Simulation summary

| compound | system | functional | remark | result |
|---|---|---|---|---|
| bare Cu(111) | reaction C4H7O2* → C3H7* + CO2 at a full inhibitor layer of butanoic acid (bound by nPrCOOH → C4H7O2* + ½ H2; 6.1 per nm²), 1.48 nm² cell | transition-state theory on rev-vdW-DF2//r²SCAN+rVV10 | r2SCAN+rVV10 missed its lab check on layers' densities and losses; faster ways of decomposing weren't searched; with estimated vibrations | log10 of the net turnover frequency in s⁻¹ at 150 °C, neglecting competing reactions -19.0; log10 of the net turnover frequency in s⁻¹ at 250 °C, neglecting competing reactions -12.9; log10 of the net turnover frequency in s⁻¹ at 350 °C, neglecting competing reactions -8.7; log10 of the net turnover frequency in s⁻¹ at 450 °C, neglecting competing reactions -5.7 |
| bare (111) face of rhodium | reaction Ru(tmm)(CO)3 → C7H5O3Ru* + H* (by C-H scission; Ru(tmm)(CO)3 = tricarbonyl(trimethylenemethane)ruthenium), in-plane cell area 0.99 nm², pressure of the gas 10 Pa | transition-state theory on r²SCAN+rVV10 | this method missed its lab check on sticking probabilities; other bonds change too; r2SCAN+rVV10's magnetism here may be an artefact | log10 of the net turnover frequency in s⁻¹ at 150 °C, neglecting competing reactions 4.2; log10 of the net turnover frequency in s⁻¹ at 250 °C, neglecting competing reactions 4.2; log10 of the net turnover frequency in s⁻¹ at 350 °C, neglecting competing reactions 4.1; log10 of the net turnover frequency in s⁻¹ at 450 °C, neglecting competing reactions 4.1 |
| bare (0001) face of ruthenium | reaction Ru(EtCp)2 → C14H17Ru* + H* (by C-H scission; Ru(EtCp)2 = bis(ethylcyclopentadienyl)ruthenium) at a full inhibitor layer of (dimethylamino)dimethyl(3,3,3-trifluoropropyl)silane (bound by SiMe2(C2H4CF3)(NMe2) → SiC7H15NF3* + ½ H2; 1.9 per nm²), in-plane cell area 1.57 nm², pressure of the gas 10 Pa | transition-state theory on optB88-vdW//r²SCAN+rVV10 | not checked against measurements; an unconfirmed saddle; assumes that the H is carried off; may include the layer's own decomposition; other bonds change too; the inhibitors move aside, over an unknown barrier; the true top may be higher; with estimated vibrations | log10 of the net turnover frequency in s⁻¹ at 250 °C, neglecting competing reactions 4.1; log10 of the net turnover frequency in s⁻¹ at 350 °C, neglecting competing reactions 4.1 |
| a-HfO2 slab with 6.7 surface OH per nm² | reaction O-[C6H12BO2]* + HfCl4 → O-HfCl3* + [C6H12BO2]Cl at a full inhibitor layer of pinacolborane (bound by HBpin + H* → BC6H12O2* + H2; 3.3 per nm²), less one molecule per cell,, in-plane cell area 1.19 nm², pressure of the gas 10 Pa | transition-state theory on optB88-vdW//r²SCAN+rVV10 | not checked against measurements; one patch of a glass that a learned potential made; with estimated vibrations | log10 of the net turnover frequency in s⁻¹ at 150 °C, neglecting competing reactions -5.7; log10 of the net turnover frequency in s⁻¹ at 250 °C, neglecting competing reactions -4.7; log10 of the net turnover frequency in s⁻¹ at 350 °C, neglecting competing reactions -4.0 |
| amorphous TiO2 with 4.1 OH/nm² after CpRu(CO)2Et reacts as O-H* + RuCpEt(CO)2 → O-Ru(C5H5)(CO)2* + C2H6 | reaction Ru(C5H5)(CO)2* + H2 → RuH(CO)2* + CpH, in-plane cell area 1.46 nm², pressure of the gas 10 Pa | transition-state theory on ωB97M-V//r²SCAN+rVV10 | not checked against measurements; one patch of a glass that a learned potential made; with estimated vibrations | log10 of the net turnover frequency in s⁻¹ at 150 °C, neglecting competing reactions -28.7; log10 of the net turnover frequency in s⁻¹ at 250 °C, neglecting competing reactions -22.5; log10 of the net turnover frequency in s⁻¹ at 350 °C, neglecting competing reactions -18.3; log10 of the net turnover frequency in s⁻¹ at 450 °C, neglecting competing reactions -15.3 |
| bare (100) face of TiN | reaction [C8H17O3P]H* + Ru(EtCp)2 → [C8H17O3P]Ru(EtCp)* + EtCpH (Ru(EtCp)2 = bis(ethylcyclopentadienyl)ruthenium) at a full inhibitor layer of octylphosphonic acid (bound by OctPO3H2 → PC8H18O3* + ½ H2; 5.0 per nm²), less one molecule per cell,, in-plane cell area 1.78 nm², pressure of the gas 10 Pa | transition-state theory on rev-vdW-DF2//r²SCAN+rVV10 | not checked against measurements; a lower path may exist; from a constrained structure, not a true saddle; its electronic state is in doubt; the final products' energy is unknown; with estimated vibrations | log10 of the net turnover frequency in s⁻¹ at 150 °C, neglecting competing reactions -88.3; log10 of the net turnover frequency in s⁻¹ at 250 °C, neglecting competing reactions -71.6; log10 of the net turnover frequency in s⁻¹ at 350 °C, neglecting competing reactions -60.3 |
| a-SiO2 slab with 4.1 surface OH per nm² | reaction [C4H9O3P]H* + Hf(MeCp)2Me(OMe) → [C4H9O3P]Hf(MeCp)2(OMe)* + CH4 (Hf(MeCp)2Me(OMe) = methoxo(methyl)bis(methylcyclopentadienyl)hafnium) at a full inhibitor layer of butylphosphonic acid (bound by BuPO3H2 + OH* → PC4H10O3* + H2O; 3.4 per nm²), in-plane cell area 1.45 nm², pressure of the gas 10 Pa | transition-state theory on optB88-vdW//r²SCAN+rVV10 | not checked against measurements; a spectator ligand has slipped on or left its metal; from a constrained structure, not a true saddle; one patch of a glass that a learned potential made; the separated products may be too high; the slab has a lower form; the top may be a constrained point on the way into the layer; with estimated vibrations | log10 of the net turnover frequency in s⁻¹ at 150 °C, neglecting competing reactions -6.5; log10 of the net turnover frequency in s⁻¹ at 250 °C, neglecting competing reactions -5.8; log10 of the net turnover frequency in s⁻¹ at 350 °C, neglecting competing reactions -5.3 |
| bare W(110) | reaction Y(MeCp)3 → C18H20Y* + H* (by C-H scission; Y(MeCp)3 = tris(methylcyclopentadienyl)yttrium), 1.13 nm² cell, gas at 10 Pa | transition-state theory on rev-vdW-DF2//r²SCAN+rVV10 | this method missed its lab check on sticking probabilities; crowded by its periodic images; the adsorbed molecule has a nearly broken bond | log10 of the net turnover frequency in s⁻¹ at 150 °C, neglecting competing reactions 4.2; log10 of the net turnover frequency in s⁻¹ at 250 °C, neglecting competing reactions 4.1; log10 of the net turnover frequency in s⁻¹ at 350 °C, neglecting competing reactions 4.1; log10 of the net turnover frequency in s⁻¹ at 450 °C, neglecting competing reactions 4.0 |
| a-Al2O3 slab with 7.2 surface OH per nm² | reaction MoF6 → MoF5* + F* at a full inhibitor layer of ethanol (bound by EtOH + OH* → C2H5O* + H2O; 5.4 per nm²), less one molecule per cell,, in-plane cell area 1.11 nm², pressure of the gas 10 Pa | transition-state theory on optB88-vdW//r²SCAN+rVV10 | not checked against measurements; one patch of a glass that a learned potential made; other bonds change too; the inhibitors move aside, over an unknown barrier; the product can fall back, so it assumes a further step that takes 1 s; the slab has a lower form; with estimated vibrations | log10 of the net turnover frequency in s⁻¹ at 250 °C, neglecting competing reactions -6.1 |
| Si(100)-(2×1):H with one H per dimer atom | reaction Si-H* + MoO2(acac)2 → Si-MoO2(acac)* + Hacac (MoO2(acac)2 = bis(acetylacetonato)dioxomolybdenum), in-plane cell area 2.36 nm², pressure of the gas 10 Pa | transition-state theory on rev-vdW-DF2//r²SCAN+rVV10 | this method missed its lab check on sticking probabilities; with estimated vibrations | log10 of the net turnover frequency in s⁻¹ at 150 °C, neglecting competing reactions -18.1; log10 of the net turnover frequency in s⁻¹ at 250 °C, neglecting competing reactions -15.1; log10 of the net turnover frequency in s⁻¹ at 350 °C, neglecting competing reactions -13.1; log10 of the net turnover frequency in s⁻¹ at 450 °C, neglecting competing reactions -11.6 |
| bare (110) face of molybdenum | reaction MoF6 → MoF5* + F* at a full inhibitor layer of 3-hexyne (bound by hexyne → C6H9* + ½ H2; 3.3 per nm²), in-plane cell area 1.54 nm², pressure of the gas 10 Pa | transition-state theory on r²SCAN+rVV10 | not checked against measurements; from a constrained structure, not a true saddle; the adsorbed precursor is ionized, so this holds only at about one per cell; the product can fall back, so it assumes a further step that takes 1 s; the rate leaves out the wait in a deeper state, so may be far too fast; the top may be a constrained point on the way into the layer; with estimated vibrations | log10 of the net turnover frequency in s⁻¹ at 250 °C, neglecting competing reactions 4.2; log10 of the net turnover frequency in s⁻¹ at 400 °C, neglecting competing reactions 4.1; log10 of the net turnover frequency in s⁻¹ at 550 °C, neglecting competing reactions 2.3 |
| bare (0001) face of cobalt | reaction MoCl5 → MoCl4* + Cl* at a full inhibitor layer of butylphosphonic acid (bound by BuPO3H2 → PC4H10O3* + ½ H2; 5.4 per nm²), in-plane cell area 1.47 nm², pressure of the gas 10 Pa | transition-state theory on r²SCAN+rVV10 | not checked against measurements; a surface atom is drawn up, over an unknown barrier; an upper limit; from a constrained structure, not a true saddle; the adsorbed precursor is ionized, so this holds only at about one per cell; the final products' energy is unknown; the true top may be higher; with estimated vibrations | log10 of the net turnover frequency in s⁻¹ at 250 °C, neglecting competing reactions -22.6; log10 of the net turnover frequency in s⁻¹ at 400 °C, neglecting competing reactions -17.8; log10 of the net turnover frequency in s⁻¹ at 550 °C, neglecting competing reactions -14.6 |